Calculated properties

Within HSE06 hybrid DFT, a Si dangling bond (backed by three O) near the interface of SiO2 on Si(001) (model 2) (2.6 Å into the amorphous SiO2 from interface 1, total charge 0, reaction: among the atoms of Si• + HCl, a step that breaks H-Cl and Si-H and forms Si-H and Si-Cl) (remark: one path at one site in one model; the dangling bond's spin starts on another atom; not checked against measurements) is found to have a reaction energy (final less initial state) of 0.43 eV.
an N dangling bond bonded to three Ga, close to the interface of Si$_3$N$_4$ on polar GaN faces (0.8 Å into the GaN from interface 2, the N face, (000-1), of GaN against Si3N4, total charge +1, reaction: N-H + H on an anion → bare N + H2) was studied in HISS (remark: one path at one site in one model; the end is hardly a minimum; a lower spin state wasn't relaxed; not checked against measurements), where its reaction energy (final less initial state) equals 6.08 eV.